First-principles data

Q: What does r2SCAN ΔSCF on r2SCAN+rVV10 geometries give for a Si atom (in a molecule with no bond to the surface; bonded to N and 3 C) of intact adsorbed trimethyl(pyrrolidino)silane on am-SiO2 with a surface OH concentration of 4.1 per nm² (coverage 0.69 per nm²) (remark: not checked against measurements; one small patch, and a learned potential made the glass; the surface is metastable, as it has a lower form; at best metastable, as a reacted form is lower)?
A: The core-level Si 2p3/2 binding-energy shift (relative to Si bonded to N and 3 C in gaseous SiMe3(NC4H8)) is 0.67 eV, the initial-state part of the Si 2p3/2 shift (relative to Si bonded to N and 3 C in gaseous SiMe3(NC4H8)) is 1.23 eV and the final-state (screening) part of the Si 2p3/2 shift (relative to Si bonded to N and 3 C in gaseous SiMe3(NC4H8)) is -0.56 eV.